Computed values

[DFT-PBEsol] rocksalt GdS, +3% biaxial strain in the (11-20) plane, other dimensions held (remark: doubtful): D(E) averaged from about 0.4 eV below to about 0.4 eV above E_F = 1.045 states/eV per atom
[WC] FeNi₂O₄ (space group No. 227), +1.5% biaxial strain in the (001) plane (remark: doubtful): D(E) averaged from about 0.4 eV below to about 0.4 eV above E_F = 0.765 states/eV per atom, E_strain = 1.198 meV per atom, ⟨σ_∥⟩ (tension positive) = 1.688 GPa
[DFT-PBE] HfTi₇Si₈ (space group No. 8), -0.8% uniaxial strain along [010]: D(E) averaged from about 0.4 eV below to about 0.4 eV above E_F = 0.404 states/eV per atom
[DFT-r2SCAN] TaWCN (space group No. 157), on the lattice of TaNbCN: D(E) averaged from about 0.4 eV below to about 0.4 eV above E_F = 0.104 states/eV per atom
[WC] Mo₆PbSe₄S₄ (space group No. 2), +1% biaxial strain in the (001) plane, other dimensions held (remark: doubtful: the average over energy may be far from the value at the Fermi level itself, and can even change the other way): D(E) averaged from about 0.4 eV below to about 0.4 eV above E_F = 0.452 states/eV per atom
[DFT-PBE] ZrGe (space group No. 63): D(E) averaged from about 0.4 eV below to about 0.4 eV above E_F = 0.410 states/eV per atom
[DFT-r2SCAN] Hf₃NbO₈ (space group No. 38), +0.75% biaxial strain in the (001) plane (remark: doubtful): D(E) averaged from about 0.4 eV below to about 0.4 eV above E_F = 0.298 states/eV per atom
[r2SCAN+rVV10] TiTa₅Ru₆ (space group No. 10), at 12 GPa: D(E) averaged from about 0.4 eV below to about 0.4 eV above E_F = 0.541 states/eV per atom
[DFT-r2SCAN] orthorhombic MnCoSi: D(E) averaged from about 0.4 eV below to about 0.4 eV above E_F = 0.296 states/eV per atom, spin polarization near the Fermi level = -11.50 %, maximum site-projected spin moment = 3.490 μB; vs expt.: ordered moment = 2.6 μB (TiNiSi type, for Mn)
[BLYP] Ga₆SbBi₅ (space group No. 8), -3% uniaxial strain along [010] (remark: doubtful): D(E) averaged from about 0.4 eV below to about 0.4 eV above E_F = 0.162 states/eV per atom, E_strain = 4.763 meV per atom
[DFT-PBE] Mn4CoP (space group P4/mcc): D(E) averaged from about 0.4 eV below to about 0.4 eV above E_F = 1.356 states/eV per atom
[GFN1-xTB (tight binding)] SnSi₁₁ (space group No. 21), -1.5% biaxial strain in the (001) plane: D(E) averaged from about 0.4 eV below to about 0.4 eV above E_F = 0.502 states/eV per atom, E_strain = 6.309 meV per atom, ⟨σ_∥⟩ (tension positive) = -3.945 GPa